DFT results

Cl-terminated Si(001)-(2×1) except at the reaction site, reaction SbCl3(g) → SbCl2* + Cl* (dissociative adsorption) at the two atoms of one dimer (bare Si and bare Si), slab model with a 2.36 nm² lateral cell / rev-vdW-DF2//r2SCAN+rVV10 (remark: not checked against measurements) / adsorption energy before reaction (negative if bound) -0.40 eV / reaction energy with the separated reactants as the zero of energy, to the product -2.36 eV
amorphous SiO<sub>2</sub> with an areal OH density of 4.1 groups/nm², reaction O-H* + SiPh(OMe)3 → O-Si(OMe)3* + C6H6 (first ligand exchange), slab model with a 1.45 nm² lateral cell / HSE06-D3(BJ)//r2SCAN+rVV10 (remark: not checked against measurements; one patch of a glass that a learned potential made) / adsorption energy before reaction (negative if bound) -1.62 eV / reaction energy ΔE, separated reactants → separated products -2.02 eV / best-site reaction energy including product desorption, from separated reactants to separated products (best of the sites found) -2.09 eV / E<sub>rxn</sub> with the gaseous product still adsorbed, relative to the separated reactants -2.28 eV / ΔE<sub>des</sub> of the gaseous product 0.26 eV
hydroxylated m-HfO<sub>2</sub>(-111) with 2.3 terminal and 2.3 bridging OH groups per nm², reaction OH* + EtSH → SEt* + H2O (surface group's replacement), slab model with a 1.31 nm² lateral cell / HSE06-D3(BJ)//r2SCAN+rVV10 (remark: not checked against measurements) / adsorption energy before reaction (negative if bound) -1.19 eV / reaction energy ΔE, separated reactants → separated products -0.14 eV / best-site reaction energy including product desorption, from separated reactants to separated products (best of the sites found) -0.37 eV / E<sub>rxn</sub> with the gaseous product still adsorbed, relative to the separated reactants -1.15 eV / ΔE<sub>des</sub> of the gaseous product 1.01 eV
amorphous Si3N4 with 4.3 NH2 and 4.3 NH per nm², etch step (*N)3SiF + HF(g) → (*N)2SiF2 + *NH (HF breaking the Si-N back bond), at the Si that starts bonded to F at 1.61, N at 1.74, N at 1.74 and N at 1.75 Å, whose 1.75 Å bond breaks, 1.16 nm² cell / rev-vdW-DF2//r2SCAN+rVV10 (remark: not checked against measurements; one patch of a glass that a learned potential made; one site of one small amorphous model; the surface is metastable, as it has a lower form) / reactant adsorption energy (negative if bound) -0.63 eV / product energy relative to the separated reactants at the best site found -1.03 eV